Computed values

Task: estimate the DFT-r2SCAN result for oxygen trapped by the nickel vacancy in intermetallic NiAl (Pm-3m, no. 221) (O adjacent to 4 Al and 1 Ni).
Answer: O LVM energy (lowest of 3 modes, fixed host) 41 meV, second-lowest of the three local vibrational mode energies of O (host atoms fixed) 41 meV and highest O vibrational frequency ħω in the rigid-lattice approximation 48 meV

Task: estimate the DFT-r2SCAN result for O_i in intermetallic RhAl (Pm-3m, no. 221) (lowest-energy site, O coordinated by 2 Al).
Answer: O LVM energy (lowest of 3 modes, fixed host) 30 meV, second-lowest of the three local vibrational mode energies of O (host atoms fixed) 30 meV and highest O vibrational frequency ħω in the rigid-lattice approximation 104 meV

Task: estimate the DFT-r2SCAN result for oxygen trapped by the nitrogen vacancy in titanium nitride (Ti2N) (P4_2/mnm, no. 136) (O at a site neighboring 6 Ti).
Answer: O LVM energy (lowest of 3 modes, fixed host) 56 meV, second-lowest of the three local vibrational mode energies of O (host atoms fixed) 60 meV and highest O vibrational frequency ħω in the rigid-lattice approximation 60 meV

Task: estimate the DFT-r2SCAN result for oxygen trapped by the iridium vacancy in iridium silicide (IrSi) (Pnma, no. 62) (O adjacent to 2 Si and 1 Ir).
Answer: O LVM energy (lowest of 3 modes, fixed host) 49 meV, second-lowest of the three local vibrational mode energies of O (host atoms fixed) 58 meV and highest O vibrational frequency ħω in the rigid-lattice approximation 78 meV

Q: What does DFT-r2SCAN give for the O–vacancy complex in Ti (P6_3/mmc, no. 194) (O at a site neighboring 5 Ti)?
A: The O LVM energy (lowest of 3 modes, fixed host) is 47 meV, the second-lowest of the three local vibrational mode energies of O (host atoms fixed) is 59 meV and the highest O vibrational frequency ħω in the rigid-lattice approximation is 60 meV.

Q: What does DFT-r2SCAN give for O_i in intermetallic TiAl3 (I4/mmm, no. 139) (ground-state configuration, O adjacent to 3 Al and 2 Ti)?
A: The O LVM energy (lowest of 3 modes, fixed host) is 34 meV, the second-lowest of the three local vibrational mode energies of O (host atoms fixed) is 52 meV and the highest O vibrational frequency ħω in the rigid-lattice approximation is 54 meV.